LiLaV₂O₇ (space group I4̄m2) was studied in AM05 (remark: doubtful: the gap is so narrow that the bands may be inverted), where its mean electron mass equals 0.41 electron masses. Within r²SCAN, In3AlP4 (space group P-43m) (+2.4% biaxial strain in the (001) plane, other dimensions held) is found to have a mean electron mass of 0.11 electron masses. Within rev-vdW-DF2, SnGe4STe4 (space group R3m) is found to have a mean electron mass of 0.27 electron masses. BaSc₂ZrO₆ (space group P4/mmm) was studied in rSCAN, where its mean electron mass equals 0.84 electron masses. BiIn2GaO6 (space group R3) was studied in LDA, where its mean electron mass equals 0.57 electron masses. Within GLLB-SC, a 2D form of tin telluride (remark: doubtful) is found to have a mean electron mass of 0.09 electron masses. Ba₂SnTiO₆ (space group P4/mmm) (+0.5% (110) biaxial strain) was studied in PBE, where its mean electron mass equals 0.67 electron masses. Within PBEsol, Pb₂HfZrO₆ (space group Fm3̄m) is found to have a mean electron mass of 0.27 electron masses.